First-principles data

Crystal & Symmetry & System & Functional & Result \\
\hline
Cd3ZnTe4 & P3m1 & - & r2SCAN & min. optical phonon freq. at Γ (imag. as negative) 24.61 cm^-1; direction-averaged lattice contribution to the thermal conductivity at 300 K 4.021 W/m·K; in-plane (⊥ c) lattice thermal conductivity at 300 K 4.095 W/m·K; c-axis lattice thermal conductivity at 300 K 3.875 W/m·K; orientation-averaged phonon thermal conductivity at 300 K for isotopically pure material 4.086 W/m·K \\
Pt2Au3 & R-3m & -1% biaxial strain in the (0001) plane & r2SCAN & min. optical phonon freq. at Γ (imag. as negative) 26.63 cm^-1 \\
Ba2AuO2Cl & R-3m & -1% biaxial strain in the (11-20) plane & PBEsol & min. optical phonon freq. at Γ (imag. as negative) 43.25 cm^-1; orientationally averaged electronic relative permittivity εr,∞ 3.818; direction-averaged n(0) 1.954 \\
tetragonal As2MgNa2Zn & P-4m2 & - & HSE06 & min. optical phonon freq. at Γ (imag. as negative) 78.97 cm^-1 \\
trigonal Mo3S5SnTe3 & P3m1 & - & r²SCAN+D3(BJ) & min. optical phonon freq. at Γ (imag. as negative) 15.80 cm^-1 \\
Lu2ZrIn & P4/mmm & on the lattice of Sc2ZrIn & HISS & min. optical phonon freq. at Γ (imag. as negative) 95.60 cm^-1 \\
monoclinic yttrium(III) selenide & C2/m & (001) biaxial strain, ε = -3% & PBEsol & min. optical phonon freq. at Γ (imag. as negative) 76.12 cm^-1 \\
Cs2Ca2SbBi & P4mm & - & r2SCAN & min. optical phonon freq. at Γ (imag. as negative) 41.03 cm^-1; orientationally averaged electronic relative permittivity εr,∞ 5.812; direction-averaged n(0) 2.411 \\
orthorhombic LaSe4Ta & Cmc21 & - & MACE-MPA-0 (machine-learned potential) & min. optical phonon freq. at Γ (imag. as negative) 26.06 cm^-1 \\
monoclinic AsNb4P3 & C2 & (001) biaxial strain, ε = +1.5% & PBEsol & min. optical phonon freq. at Γ (imag. as negative) 144.0 cm^-1 \\
tetragonal Be2Mg2SeTe3 & P-4m2 & - & LDA & min. optical phonon freq. at Γ (imag. as negative) 32.68 cm^-1 \\
trigonal Ta5W & P-3m1 & pressure: 16 GPa & vdW-DF3-opt2 & min. optical phonon freq. at Γ (imag. as negative) 112.4 cm^-1 \\
orthorhombic H3ISi & Pmn21 & pressure: 1.5 GPa & HSE06+D3 & min. optical phonon freq. at Γ (imag. as negative) 42.08 cm^-1 \\
Sb3GaN2As2 & Cmm2 & - & PET-OMat-S (machine-learned potential) & min. optical phonon freq. at Γ (imag. as negative) -112.3 cm^-1 \\
Zr3SeTe5 & P3m1 & -1.6% biaxial strain in the (0001) plane & rVV10 & min. optical phonon freq. at Γ (imag. as negative) 20.80 cm^-1 \\
FeNi2Te4 & C2/m & at 10 GPa & PBEsol & min. optical phonon freq. at Γ (imag. as negative) 57.60 cm^-1 \\